Calculated properties

1. amorphous InGaZnO4, O atom (neighbours Zn at 2.02 Å (which has 3 O), Zn at 2.03 Å (4 O), In at 2.16 Å (6 O), In at 2.17 Å (6 O); 2.52 Å from the defect) at an O vacancy (charge 0; the missing O was bonded to 1 Ga and 2 Zn; nearest metals Ga at 1.5 Å, Zn at 1.5 Å, Zn at 2.2 Å, Ga at 3.2 Å and Ga at 3.6 Å): LAK with a full core hole on r²SCAN geometries (remark: such values missed their lab check; a learned potential made the glass) shift of the onset of the O K-edge absorption (relative to the same atom without the defect) 0.08 eV, shift of the centroid of the O K-edge absorption (relative to the same atom without the defect) -0.22 eV
2. cation-codoped polar orthorhombic ZrO2 containing Y (6.25% of cation sites) and Ta (6.25% of cation sites), 0% biaxially strained (001) film, disorder represented by a single Zr28Y2Ta2O64 SQS, concerted polarization flip, polar and spacer layers exchanging roles: r²SCAN (remark: the same calculation in r2SCAN+rVV10 missed its lab check; real films switch at far lower fields) intrinsic coercive field from the path's steepest slope (forward) 8.7 MV/cm, intrinsic coercive field from the path's steepest slope (backward) 8.8 MV/cm
3. gas-phase ligand exchange Ru(C2H5)Cp(CO)2 + AlH3 → RuH(C2H5)(CO)2 + AlH2Cp: transition-state theory with Eckart tunneling on r²SCAN-D4//ωB97X-D3(BJ) (remark: not checked against measurements) log10 of the rate constant in cm³ molecule⁻¹ s⁻¹ (100 °C, high-pressure limit) -19.9, log10 of the rate constant in cm³ molecule⁻¹ s⁻¹ (200 °C, high-pressure limit) -18.5, log10 of the rate constant in cm³ molecule⁻¹ s⁻¹ (300 °C, high-pressure limit) -17.6, log10 of the rate constant in cm³ molecule⁻¹ s⁻¹ (400 °C, high-pressure limit) -17.0
4. 4H-SiC (P63mc), B on C's site next to F on C's site, in its lowest form at each charge: DD-r²SCAN (remark: not checked against measurements) lowest principal value of the elastic dipole (positive if it expands the crystal) (charge +2, Fermi level at the valence band top) 4.0 eV, middle principal value of the elastic dipole (positive if it expands the crystal) (charge +2, Fermi level at the valence band top) 17.1 eV, highest principal value of the elastic dipole (positive if it expands the crystal) (charge +2, Fermi level at the valence band top) 19.0 eV
5. gas-phase reaction [AlCl2(OAc)]2 → 2 AlCl2(OAc): CCSD(T)//PBE0-D3(BJ) (remark: not checked against measurements) dissociation enthalpy at 298 K 145.7 kJ/mol
6. Ga2O3 with an amorphous structure, O atom (bonded to 3 Ga at 1.82 to 2.00 Å), defect-free, melt-quenched sample 3: HSE06 on r²SCAN geometries (remark: such values missed their lab check; a learned potential made the glass) quadrupole coupling C_Q of ¹⁷O 6.11 MHz
7. clean (010) face of orthorhombic NiSi (Pnma, shortest axis b), S atom (in CH3S; bonded to C, and to 2 Si of the surface) of reacted MeSH (split into CH3S (on Si) and H (on Si)), θ = 0.89 nm⁻²: PBEsol ΔSCF on r²SCAN+rVV10 geometries (remark: its lab check passed, but had no case like this; the thin slab distorts; the surface is metastable, as it has a lower form; other products may be lower) core-level S 2p3/2 binding energy (from the Fermi level, calibrated to one measured line) 162.90 eV
8. ruthenium (P6_3/mmc, hexagonal), jump of one solute Ni atom into a neighboring Ru vacancy, d = 2.64 Å, Δ(x, y, z) = (0.33, 0.67, 0.5) in fractional coordinates: PBEsol + a wind-force scattering model (remark: the same calculation in r2SCAN missed its lab check; not relaxed in its magnetic state; the calculated sign isn't robust; its sign is often wrong in transition metals) electron-wind coefficient K, the wind's effective charge times the resistivity (negative if pushed along the electron flow) (current along the jump) 3 μΩ cm
9. gaseous SeHEt, name: ethylhydridoselenium: B2GP-PLYP-D3(BJ)//ωB97X-D3(BJ) (remark: not checked against measurements; the ion is at best metastable) adiabatic electron affinity (the anion is in loosely held pieces) -0.35 eV, anion vertical detachment energy (the anion is in loosely held pieces) 2.20 eV
10. the reaction RhCp(CO)2* + O* → RhCp(CO)* + CO2* on Rh(111) precovered with 5.1 O per nm², 1.57 nm² cell: rev-vdW-DF2 (remark: this method missed its lab check on clean surfaces' barriers; the barrier may be too high, as the path starts above the reactants' lowest state) activation barrier from the separately adsorbed reactants 1.40 eV
11. monoclinic hafnium oxide (P2_1/c, monoclinic), substitutional tellurium impurity at the oxygen site, oxygen site having 4 hafnium neighbours, mean distance 2.20 Å, excess of spin-up over spin-down worth 0 μB at charge +6 and 1 μB at charge +5: r²SCAN (remark: it has rearranged away from the named sites; one charge is never the lowest (negative U); an unsure charge correction; such values missed their lab check) relaxation energy (charge +6, from the geometry of charge +5) 1.29 eV, relaxation energy (charge +5, from the geometry of charge +6) 2.24 eV
12. β-Si3N4(0001) with 6.0 NH2 and 6.0 NH per nm², band of the twist of NH2 bonded to Hf and Si (mixed with the wag of NH2 bonded to Hf and Si; 2 modes per cell) at the reacting site before the step N-HfCl3* + NH3 → N-HfCl2(NH2)* + HCl (earlier: HfCl4 binds at N-H and loses Cl as HCl), 1.5 nm² cell: rev-vdW-DF2 (remark: such values missed their lab check in r2SCAN+rVV10) harmonic wavenumber (intensity-weighted mean) 953 cm-1
13. zirconia (P4_2/nmc, tetragonal), tetragonal structure, in tension along [001], other stresses relaxed: r²SCAN (remark: past the first instability in r2SCAN) stiffness of the softest long-wavelength acoustic wave (at 5% tensile strain) -10.5 GPa, stiffness of the softest long-wavelength acoustic wave (at 7.5% tensile strain) -25.0 GPa, stiffness of the softest long-wavelength acoustic wave (at 12.5% tensile strain) -40.0 GPa
14. NO on CoSi2(110) with mixed Co/Si termination, in-plane cell area 1.21 nm²: RPBE//rev-vdW-DF2 (remark: not checked against measurements; the surface itself rearranges; at best metastable in rev-vdW-DF2; a forced packing, past saturation) mean adsorption energy per adsorbate (negative if bound) (13.2 per nm²) -0.62 eV
15. tin-doped o-HfO2 (Pbcn), dopant content 25% of cation sites, fully relaxed, single Hf24Sn8O64 SQS: r²SCAN+rVV10 mean Bader charge of Sn 2.62 e, mean Bader charge of Hf 2.74 e, mean Bader charge of O -1.35 e
16. interstitial H near the interface of pseudomorphic Al0.25Ga0.75N on GaN(0001), 0.1 Å into the Al0.25Ga0.75N from interface 2, the N face, (000-1), of GaN against Al0.25Ga0.75N, bonded to 1 Ga + 1 N at charge +1, bonded to 1 Al + 2 Ga at charge -1: TASK (remark: one site in one model; one charge is only metastable; the same calculation in HSE06 missed its lab check) transition level above valence band of GaN (+1/0) 3.32 eV
17. gaseous GeMeF, name: fluoro(methyl)germanium: binary-encounter-Bethe (BEB) theory on Hartree-Fock orbitals with an ωB97M-V threshold (remark: not checked against measurements) electron-impact ionization rate coefficient (Maxwellian electrons, kT = 2 eV) 2.4e-16 m³/s, electron-impact ionization rate coefficient (Maxwellian electrons, kT = 3 eV) 1.7e-15 m³/s, electron-impact ionization rate coefficient (Maxwellian electrons, kT = 5 eV) 9.8e-15 m³/s, electron-impact ionization rate coefficient (Maxwellian electrons, kT = 10 eV) 4.9e-14 m³/s
18. gas-phase reaction AsMe2(NEtMe) → AsMe2 + NEtMe: PBE0-D3(BJ) As-N distance to the leaving ligand in the reactant 1.854 Å, total Wiberg-Mayer bond order to the leaving ligand 0.90, relaxed force constant of the bond that breaks 279 N/m, Bader charge on the leaving ligand in the reactant -0.49 e, electronic dissociation energy to unrelaxed fragments 249 kJ/mol
19. zinc–arsenic neutral-atom pair in isolation, minimum-energy electronic state among those found: scalar-relativistic r²SCAN highest occupied orbital energy (0.25 Å apart) -1.35 eV, highest occupied orbital energy (0.3 Å apart) -1.48 eV, highest occupied orbital energy (0.35 Å apart) -5.18 eV, highest occupied orbital energy (0.4 Å apart) -4.12 eV, highest occupied orbital energy (0.45 Å apart) -4.25 eV, highest occupied orbital energy (0.5 Å apart) -2.94 eV
20. the gas-phase reaction C6H5NH2 + Si(OH)3(Si(OH)3) → SiH(OH)3 + Si(OH)3(NHC6H5), second reactant: a molecular model of an oxygen vacancy, which is an Si-Si bond; surface modeled: silica: PBE0-D3(BJ)//ωB97X-D3(BJ) (remark: not checked against measurements) activation enthalpy at 298 K (from separated reactants, singlet path) 101.8 kJ/mol
21. Cu in place of one Si atom 3.5 Å below the Ni-terminated δ-Ni2Si(100) surface, axes b < a < c: RPBE on rescaled rev-vdW-DF2 geometries (remark: the same calculation in rev-vdW-DF2 missed its lab check on pure metals; the clean slab may be magnetic) substitution energy (Cu taken from solid Cu, Si returned to solid Si) 1.63 eV
22. sapphire (alumina), substitutional mercury impurity at the aluminum site, charge state -1: r²SCAN (remark: such values missed their lab check) initial-state O 1s binding-energy shift from the perfect crystal (mean over 3 atoms 2.1 Å from the defect's centre) -0.48 eV, initial-state O 1s binding-energy shift from the perfect crystal (mean over 3 atoms 2.5 Å from the defect's centre) -1.05 eV, initial-state O 1s binding-energy shift from the perfect crystal (mean over 3 atoms 3.0 Å from the defect's centre) -0.18 eV, initial-state O 1s binding-energy shift from the perfect crystal (mean over 3 atoms 4.2 Å from the defect's centre) -0.64 eV, initial-state O 1s binding-energy shift from the perfect crystal (one atom 4.3 Å from the defect's centre) -0.52 eV
23. surface reaction TiCl2(ads) + H(ads) → TiCl(ads) + HCl(ads) on γ-TiAl(110), Al-terminated: rev-vdW-DF2 Ti-Cl distance in the transition state (breaking bond) 4.01 Å, Cl-H distance in the transition state (forming bond) 1.31 Å, magnitude of the transition state's imaginary frequency (rigid slab) 22 cm-1, net Bader charge on the adsorbate in the transition state -0.05 e, zero-point correction to the forward barrier -0.02 eV
24. gas-phase protolysis Ru(EtCp)(dmpd) + HI → Ru(EtCp)I + Hdmpd, Hdmpd: 2,4-dimethyl-1,3-pentadiene, dmpd: 2,4-dimethylpentadienyl: ωB97X-D3(BJ) Ru-C distance (reacting bond in the first reactant) 2.13 Å, Ru-C Mayer bond order (reacting bond in the first reactant) 2.96, Hirshfeld charge on the Ru in the first reactant 0.34 e, H-I distance (reacting bond in the second reactant) 1.61 Å, H-I Mayer bond order (reacting bond in the second reactant) 0.99
25. the gas-phase reaction Si(NEtMe)(OMe)3 → SiH(OMe)3 + MeN=CHMe: PBE0-D3(BJ) magnitude of the transition state's imaginary frequency 651 cm-1, C-H distance in the transition state (breaking bond) 1.886 Å, Si-N distance in the transition state (breaking bond) 1.852 Å, Si-H distance in the transition state (forming bond) 1.679 Å
26. In-Ga-Zn oxide (amorphous, 3:1:1 metal atomic ratio), Ga atom (with a share of the trapped electrons; neighbours O at 1.87, 1.91 and 1.92 Å; nearest metal In at 2.66 Å; 1.61 Å from the defect) at an O vacancy (charge 0; the missing O was bonded to 3 In and 1 Ga; nearest metals Ga at 1.6 Å, In at 1.8 Å, In at 2.4 Å, In at 2.7 Å and In at 3.4 Å): HSE06 on r²SCAN geometries (remark: such values missed their lab check; a learned potential made the glass) quadrupole coupling C_Q of ⁷¹Ga -17.4 MHz, field-gradient asymmetry η 0.74
27. Al in place of Hf paired with a vacancy of O at the 180° domain wall on (100) in polar orthorhombic (Pca21) Hf0.5Zr0.5O2, with the tetragonal pattern reversed and the polar layers in register, cations ordered in planes that alternate along c, charge +1, defect at (0, 0, 0) and (-0.25, -0.25, 0.25) of the non-polar parent's cell, 3-fold O site, one defect per 51 Å² of wall, wall moving with oxygen crossing the cation plane: PBEsol on r²SCAN+rVV10 geometries (remark: not checked against measurements; the wall slides freely from some places; a well on the path isn't counted; uncorrected for its images' field, which can attract the wall) highest overall climb for the wall to pass the defect (easier direction) 0.933 eV, highest overall climb for the wall to pass the defect (harder direction) 1.029 eV
28. diamond cubic Si (Fd-3m), Ni on Si's site, charge +1, spin 1/2, about C3v symmetry, nucleus: Si with 4 Si at 2.35 to 2.36 Å, 5.87 Å from the atom with the most spin, mean of 3 alike: HSE (remark: sensitive to the k-mesh; the isotropic part lacks core polarization) isotropic ²⁹Si hyperfine coupling a -14.0 MHz, axial ²⁹Si hyperfine coupling b (A∥ = a + 2b) -4.13 MHz
29. aqueous cleavage of the Si-H bond of Si(SiH3)3-H (a cluster model of silicon) by water (helped by F⁻), with 3 extra explicit water molecules and 1 M etchant, via an associative route other than the lowest route identified: PBE0-D3(BJ)/SMD//B3LYP-D4 (remark: this method missed its lab check) Gibbs energy barrier at 25 °C (largest rise from the reactants or any minimum reached first) 148.0 kJ/mol
30. copper (Fm-3m, cubic), tensile axis [100], superimposed isotropic tension held at 2 GPa, remaining stresses relaxed, with the hydrostatically expanded crystal as the stress and strain reference: r²SCAN (remark: past the first instability in r2SCAN) volume change (at 25.6% tensile strain) 12.2 %, volume change (at 26.2% tensile strain) 12.6 %, volume change (at 27.5% tensile strain) 13.5 %, volume change (at 30% tensile strain) 15.4 %, volume change (at 32.5% tensile strain) 17.1 %, volume change (at 35% tensile strain) 19.1 %
31. reaction NH* + O* → OH* + N* on Si-terminated MnP-type RhSi(011) (axes b < a < c): harmonic transition-state theory on r²SCAN+rVV10//rev-vdW-DF2 (remark: the same calculation in rev-vdW-DF2 missed its lab check on barriers) log10 of the backward rate constant in s⁻¹ (300 °C, per site at unit coverages) 8.1
32. tetragonal strontium titanate (I4/mcm, tetragonal), substitutional copper impurity at the titanium site, charge -2, spin 1/2, about C1 symmetry, nucleus: O with 1 Ti at 1.86 Å, 1 Cu at 1.98 Å and 4 Sr at 2.69 to 2.78 Å, 1.98 Å from the atom with the most spin, mean of 2 alike: r²SCAN on HSE06 geometries (remark: some of the distortion may be the host's own; in a test radical the isotropic part was over 25% off the all-electron value) isotropic ¹⁷O hyperfine coupling a -55.1 MHz, axial ¹⁷O hyperfine coupling b (A∥ = a + 2b) -13.4 MHz